## CoPt2Si6 (P-3m1, #164)
r2SCAN results
crystallographic density D_x: 7.746 g cm⁻³
average distance from each atom to its closest neighbor: 2.360 Å
length of lattice vector a: 3.923 Å
unit-cell parameter c: 9.934 Å
mean distance d_avg of the 8 nearest atoms from the Pt site: 2.479 Å

## TiSiC2 (R3m, #160), +1% uniaxial strain along [0001]
sX-LDA results
calculated E_g (direct): 1.899 eV

## Pd5Sn (C2/m)
r2SCAN results
N(E) within ~0.2 eV of E_F: 0.514 states/eV per atom

## Ca3MgO4 (Cmmm), +1.6% uniaxial strain along [001]
r2SCAN+D3(BJ) results
remark: without LO-TO splitting
highest-frequency Γ mode without LO–TO splitting: 540 cm⁻¹

## AgCuCdGeSe4 (I-4)
PBEsol results
C44: 26.87 GPa
Poisson's ratio (Hill): 0.359
aggregate compressional wave velocity V_P: 3.868 km s⁻¹
S-wave velocity of the polycrystalline material: 1.815 km s⁻¹
Debye temperature Θ_D from the average sound velocity: 210.7 K

## AlGaAsSb (Cc, #9)
LAK results
calculated E_g (direct): 1.718 eV

## GeSiC (P3m1, #156), -1% uniaxial strain along [0001]
MACE-MPA-0 (machine-learned potential) results
volume: 14.0 A^3/atom

## Sn3C6Si (R3m, #160)
r2SCAN+rVV10 results
formation enthalpy: 0.96 eV/atom

## K2TeBr4I2 (I4/m), on the lattice of Rb2TeBr4I2
HSE06 results
calculated E_g (direct): 2.887 eV

## BaCaPtO3 (C2/m, #12)
r2SCAN+rVV10 results
formation enthalpy: -2.29 eV/atom

## ScNiCu (Imma, #74)
LDA results
N(E) within ~0.2 eV of E_F: 0.613 states/eV per atom

## TaCu2 (I4/mmm, #139)
LDA+SOC results
calculated energy band gap: 0.00 eV

## NbRuIrMo (Pmmm, #47), on the lattice of NbRuIrCo
r2SCAN results
average distance from each atom to its closest neighbor: 2.674 Å
mean distance d_avg of the 12 nearest atoms from the Mo site: 2.692 Å

## RbKHgO2 (I4mm, #107)
LDA results
remark: doubtful: it includes the strain energy of another functional's geometry
formation enthalpy: -1.25 eV/atom

## KRbBi2S4 (C2, #5)
PBEsol results
S-wave velocity of the polycrystalline material: 1.487 km s⁻¹
Debye temperature Θ_D from the average sound velocity: 157.4 K

## Cd3In2GaAs3S3 (Cm, #8)
HSE06 results
calculated E_g (direct): 1.035 eV
directionally averaged hole effective mass (harmonic mean): 0.153 m₀